Simulation summary

| Formula | Symmetry | System | Theory | Result |
|---|---|---|---|---|
| In₂AlSbAs₂ | Cm, #8 | - | PET-OMAD-S (machine-learned potential) | lowest optical phonon at the zone centre (negative if imaginary) 46.94 cm⁻¹ |
| lithium niobite (LiNbO₂) | - | - | PBEsol | lowest optical phonon at the zone centre (negative if imaginary) 70.48 cm⁻¹; mean electronic relative permittivity 8.538; long-wavelength refractive index (mean over directions) 2.922 |
| wurtzite MgTe | - | (112̄0)-plane biaxial strain: +1% | PBEsol | lowest optical phonon at the zone centre (negative if imaginary) 36.74 cm⁻¹; mean electronic relative permittivity 5.574 |
| As2Te3 | C2/m | - | PBE+D3(BJ) | lowest optical phonon at the zone centre (negative if imaginary) 47.29 cm⁻¹ |